We ran HISS on a near-interface H interstitial at coherently strained Al$_{0.25}$Ga$_{0.75}$As on GaAs(001) (5.6 Å into the Al0.25Ga0.75As from interface 1, bonded to 1 As + 1 Ga at charge +1, bonded to 1 Al at charge -1) (remark: one site in one model; its depth differs with its charge; the same calculation in HSE06 missed its lab check) and found that its energy of the +1/-1 transition level relative to the valence-band edge of GaAs is 0.88 eV.

We ran DD-r²SCAN on an oxygen vacancy paired with a calcium atom occupying a gallium lattice site (VO–CaGa) in β-Ga$_2$O$_3$ in C2/m (Ga site: 4-fold O coordination, mean distance 1.84 Å, O site: 3-fold Ga coordination, mean distance 1.91 Å, net moment 2 μB (q = +3) and 1 μB (q = +2)) (remark: such barriers missed their lab check, and real ones can be far lower) and found that its Marcus barrier for conduction-band electron capture by the +3 charge state is 1.57 eV.

We ran ωB97M-V//ωB97X-D3(BJ) on an intermediate of the gas-phase protolysis Ru(C2H5)Cp(CO)2 + H2O2 → Ru(OOH)Cp(CO)2 + C2H6 (singlet, in which the incoming O or N is bound to a CO's carbon) (remark: not checked against measurements) and found that its relative enthalpy ΔH at 298 K (isolated reactants taken as zero) is 18.0 kJ mol⁻¹.

When the band of the antisymmetric Si-N stretch of NH2 bonded to two Si (one mode per cell) at the reacting site after the step N-H* + MoCl5 → N-MoCl4* + HCl on β-Si$_3$N$_4$(0001) with 6.0 NH$_2$/nm² and 6.0 NH/nm² (cell area 1.5 nm²) is calculated with rev-vdW-DF2 (remark: other bonds also changed, which the equation doesn't show; the product may have lower forms), the average bond length for the stretching mode is 1.841 Å.

We ran r²SCAN ΔSCF on r²SCAN+rVV10 geometries on an F atom (in ClF, which has no bond to the surface; bonded to Cl) of reacted ClF3 (split into ClF2 (on La) and F (on La)) on hydroxylated hexagonal La2O3(0001), with 10.0 OH per nm² (coverage 0.83 per nm²) (remark: its lab check passed, but had no case like this; one of several forms of this termination; the surface is metastable, as it has a lower form; other products may be lower; a little less sure, as it converged slowly) and found that its F 1s BE (vs. E$_{vac}$ of the adsorbate-free surface, one-point calibration to experiment) is 688.62 eV.

We ran DFT (PBEsol) on the band of the Si-O stretch of O bonded to Ga and Si (mixed with the Ga-O stretch of O bonded to Ga and Si; one mode per cell) at the reacting site before the step O-SiH3* + H2O → O-SiH2(OH)* + H2 (earlier: SiH3(NiPr2) binds at O-H and loses NiPr2 as HNiPr2) on amorphous InGaZnO$_4$ with 6.9 OH/nm² (cell area 1.2 nm²) (remark: such values missed their lab check in r2SCAN+rVV10; one small patch, and a learned potential made the glass) and found that its harmonic frequency is 978 cm-1.

We ran r2SCAN meta-GGA on a free-standing (001) slab, 0.57 nm thick, of TaP in I4$_1$md (asymmetric slab of 4 atomic layers, ordered F adlayer (9 atoms/nm²) on the Ta-terminated top surface) and found that its F height above the topmost atom of the film is 1.43 Å and its d$_{min}$(F_ads–Ta) is 2.19 Å.

When Rh(acac)(cod) adsorbed on Rh(211) precovered with 5.6 Al per nm² (1.78 nm² cell, acac: acetylacetonate, cod: 1,5-cyclooctadiene) is calculated with rev-vdW-DF2 (remark: it may split as it lands), the net adsorbate charge (Bader partitioning of the electron density) is -1.75 e, the adsorbate-induced work function change is -0.80 eV and the upper end of the adsorbate's harmonic vibrational spectrum is 3069 cm-1.

We ran LAK with a full core hole on r²SCAN geometries on an O atom (of a hydroxyl; neighbours In at 2.21 Å (which has 6 O), In at 2.25 Å (6 O), In at 2.30 Å (6 O); H at 1.018 Å; 1.02 Å from the defect) at interstitial H (charge +1; as a hydroxyl; nearest metals In at 2.5 Å, In at 2.6 Å, In at 2.6 Å, In at 2.7 Å and Ga at 2.8 Å) in amorphous multicomponent oxide with In, Ga and Zn cations in a mole ratio of 4:1:1 (broadened by 1 eV, energy scale aligned to the experimental peak of ZnO) (remark: not checked against measurements; a learned potential made the glass) and found that its O K-edge absorption intensity at the top of peak 1 of 2 (as a cross section) is 0.89 Mb and its O K-edge absorption cross section at the 2nd of 2 peaks is 1.24 Mb.

We ran r2SCAN meta-GGA on a tellurium–cadmium divacancy (VTe–VCd) in CdTe (charge 0, atom: Te with 3 Cd at 2.77 to 2.79 Å, 2.5 Å from the defect) and found that its ground-state partial charge on tellurium from Bader analysis is -0.53 e and its shift in the QTAIM atomic charge of Te from its value in the defect-free crystal is 0.07 e.

We ran HISS on O-site C with added F close to the a-HfO$_2$/a-In$_2$O$_3$ interface (6.4 Å from interface 1 on the amorphous In$_2$O$_3$ side) (remark: one site in one model; includes a wider rearrangement of the stack; a lower state of another sort isn't counted; an unsure charge correction; its depth differs with its charge; not checked against measurements) and found that its E$_b$(F) at E$_F$ = E$_V$ of a-In$_2$O$_3$ (vs. free F atom, E$_b$ > 0 means bound) is 1.70 eV, its dissociation energy for release of a free F atom, E$_F$ at midgap of a-In$_2$O$_3$ is 3.18 eV and its binding energy with respect to atomic F (positive = exothermic binding) at E$_F$ = E$_C$ of amorphous In$_2$O$_3$ is 4.66 eV.

When initially clean Si(111)-(2×2) adatom–rest-atom surface after adsorption of 3.9 F atoms per nm² (1.53 nm² surface cell) is calculated with r²SCAN+rVV10, the broken backbonds per supercell is 0.

We ran HSE06 ΔSCF on r²SCAN+rVV10 geometries on a surface C atom (bonded to 3 C, and to Zn of the adsorbate; level with the adsorbate-free surface's top heavy atom) beside the adsorbed product of the step C-H* + ZnEt2 → C-ZnEt* + C2H6 on monolayer-H-terminated diamond(111) (one H per top C) (surface coverage 1.14 nm⁻²) (remark: its lab check passed, but had no case like this; the product may have lower forms) and found that its C 1s BE (vs. E$_{vac}$ of the adsorbate-free surface, one-point calibration to experiment) is 287.35 eV and its C 1s relative binding energy (substrate line set to zero) is -0.87 eV.

When interstitial lithium at an undissociated basal-plane screw dislocation in GaN in P6$_3$mc (Burgers vector 1/3⟨11-20⟩, line along ⟨11-20⟩, core structure: shuffle set, in the middle of a six-membered ring, one defect per 12.7 Å of line) is calculated with HSE06 on r²SCAN geometries (remark: the same calculation in r2SCAN missed its lab check in Si), the segregation energy to the dislocation for charge state +1, sign chosen so that positive means attraction is 0.18 eV.

We ran HSE06 ΔSCF on r²SCAN geometries on an O atom (neighbours Ga at 1.78 Å (which has 4 O), Zn at 1.89 Å (4 O), Zn at 1.94 Å (4 O); H at 2.30 Å; 2.3 Å from the defect) at interstitial H (charge -1; as H on metal; nearest metals Zn at 1.6 Å, Zn at 1.8 Å, Zn at 2.6 Å, Ga at 2.9 Å and Ga at 3.4 Å) in amorphous multicomponent oxide with In, Ga and Zn cations in a mole ratio of 1:3:6 (remark: not checked against measurements; a learned potential made the glass; usually not the lowest form at this charge; includes a lasting rearrangement of the glass; without the cell's charged background, about 0.2 eV higher per unit of positive charge) and found that its O 1s XPS binding energy shift vs. the mean over O atoms in the defect-free film is -0.62 eV.

We ran r2SCAN meta-GGA on a vacancy of Se next to a vacancy of Se in zinc-blende ZnSe in F-43m (in its lowest form at each charge) (remark: the pair may not be bound; not checked against measurements) and found that its min eig(P$_{ij}$), elastic dipole tensor, q = +4, E$_F$ − E$_{VBM}$ = 0 (positive for expansion) is 22.1 eV, its intermediate principal double-force moment of the defect (elastic dipole, positive = expansive), charge +4, Fermi level at the top of the valence band is 23.1 eV and its largest principal elastic dipole component, q = +4, Fermi level referenced to and set at the VBM (positive sign for lattice dilation) is 23.5 eV.